Calculated properties

Ti₂ZrHfO₈ [Cmm2]; HSE06 hybrid DFT; theoretical band gap: 3.76 eV
ordered Sn₀.₅Si₀.₅O₂ [F4̄3m]; rigid-ion Morse (force field) (remark: without LO-TO splitting); highest zone-center phonon frequency: 1030 cm⁻¹
CaLa2SnO6 [R-3]; HSE06 hybrid DFT; theoretical band gap: 5.45 eV
HTlO2 [Pa-3]; DFT (PBEsol); longitudinal speed of sound in a polycrystal: 4.531 km/s; transverse speed of sound in a polycrystal: 2.132 km/s; elastic Debye temperature: 325.9 K
Cs2RuCl6 [Fm-3m], -0.75% uniaxial strain along [001]; DFT (PBEsol); largest spin moment on one atom: 1.372 μB; energy relative to the unstrained cell: 0.150 meV/atom; uniaxial stress, positive in tension: -0.096 GPa
AlScGeO [R3̄m]; DFT (PBEsol); density of states within about 0.2 eV of the Fermi level: 0.126 states/eV per atom
B1 InN, -0.75% biaxial strain in the (001) plane; MACE-MPA-0 (machine-learned potential); energy relative to the unstrained cell: 1.348 meV/atom; mean in-plane stress, positive in tension: -2.281 GPa
Cu2InGaS4 [I-4]; DFT (PBEsol); hole mass (harmonic mean over directions): 0.229 m_e
Cu₂YLaO₄ [C2/m]; DFT (PBE); lattice constant a: 11.61 Å; lattice constant b: 3.700 Å; lattice constant c: 6.432 Å; density: 5.119 g/cm³; mean distance to the nearest neighbour: 1.958 Å; β of the conventional cell: 100.4 °
CdK₂Se₂O₆ [R3̄m], +1% biaxial strain in the (0001) plane; DFT (PBE); static dielectric constant: 12.2
Co₄YSb₂ [P4₂/mnm]; DFT (PBE); volume: 16.3 Å³ per atom
SrSnS2 [Pmm2]; LAK; theoretical smallest direct gap: 0.579 eV